Computed values

compound & symmetry & case & method & remark & result \\
\hline
Zr$_{5}$Sb$_{3}$ & P6$_{3}$/mcm, hexagonal & neutral antisite Sb on the Zr sublattice (SbZr) (8-fold site), 48-atom cell & hybrid DFT (HSE06) & - & density of states N(E) averaged over approximately E$_{F}$ ± 0.4 eV 0.653 states/eV per atom \\
YbAl$_{3}$B$_{4}$O$_{12}$ & R32, rhombohedral & neutral B monovacancy (VB) (site 1 of 2), 40-atom cell, from the pure elements & SCAN & doubtful: it includes the strain energy of another functional's geometry & formation energy 11.62 eV \\
Fe$_{2}$Co$_{3}$Ni$_{4}$ (001) surface & C2/m, monoclinic & 10.5 Å film & r2SCAN+rVV10 & - & density of states N(E) averaged over approximately E$_{F}$ ± 0.2 eV 0.690 states/eV per atom; spin polarisation near the Fermi level -68.30 %; highest spin moment of any atom 3.216 Bohr magnetons \\
Hf$_{2}$Ge & I4/mcm, tetragonal & In-for-Ge substitution (InGe), 1 in 8 & DFT (r2SCAN) & - & ΔE$_{sub}$ 2.01 eV \\
RhPdCuIn & F$\bar{4}$3m, cubic & Ru-for-Rh substitution (RuRh), 1 in 8 & DFT (r2SCAN) & doubtful & ΔE$_{sub}$ 1.42 eV \\
NbRuPt$_{2}$ & P4/mmm, tetragonal & Ir-for-Ru substitution (IrRu), 1 in 8 & DFT (r2SCAN) & - & density of states N(E) averaged over approximately E$_{F}$ ± 0.4 eV 0.555 states/eV per atom \\
HfRh2Ga & I4/mmm & Ni substituting for Rh, 1 in 16 & DFT (r2SCAN) & - & density of states N(E) averaged over approximately E$_{F}$ ± 0.4 eV 0.317 states/eV per atom \\
pyrite-type palladium pernitride (110) surface & - & 3.4 Å film & HSE03 & doubtful: the gap is so narrow that the bands may be crossed or inverted & calculated lowest direct bandgap 1.227 eV \\